Calculated properties

When the elementary step BOH* + * → OH* + B* on Mo(110) is calculated with r²SCAN+rVV10//rev-vdW-DF2 (remark: the same calculation in rev-vdW-DF2 missed its lab check), the E_TS − E_IS, with the adsorbed reactant as initial state is 1.34 eV.